DFT results

Calculations on ordered Sr$_{0.25}$Ca$_{0.75}$Hg$_{2}$ (space group Cm) with GGA-PBEsol yield a formation energy of -0.55 eV per atom.
Calculations on PdAuSn$_{2}$ (space group P-3m1) with HSE yield a density of states within about 0.2 eV of the Fermi level of 0.284 states/eV per atom.
With HSE, we obtain for La2PdZnO6 (space group R-3) a calculated band gap of 3.15 eV.
Calculations on Ca$_{2}$PI (space group P-3m1) with GGA-PBEsol (remark: doubtful: two programs disagree under PBEsol) yield a mean lattice thermal conductivity at 300 K of 1.125 W/(m K), a lattice thermal conductivity across the c axis at 300 K of 1.322 W/(m K), a lattice thermal conductivity along the c axis at 300 K of 0.731 W/(m K) and a mean lattice thermal conductivity at 300 K with a single isotope of each element of 1.129 W/(m K).
Calculations on Cs$_{4}$Na$_{2}$Li$_{2}$TeSe$_{3}$ (space group Fmm2) (at 4.5 GPa) with GGA-PBEsol (remark: without LO-TO splitting) yield a highest zone-center phonon of 340 cm⁻¹.
With PET-OMAD-S+D3(BJ) (machine-learned potential), we obtain for Ga5Al2PAs6 (space group R3m) a formation energy of -0.30 eV per atom.
Calculations on Ag$_{2}$BiGaS$_{4}$ (space group I-4) (on the lattice of Ag2BiGaSe4) with r2SCAN+D3(BJ) yield a mean electronic relative permittivity of 6.731, a long-wavelength refractive index (mean over directions) of 2.595 and a birefringence (extraordinary less ordinary index) of 0.085.
Calculations on TiTaWAl (space group Imm2) with HSEsol+SOC yield a calculated band gap of 0.00 eV.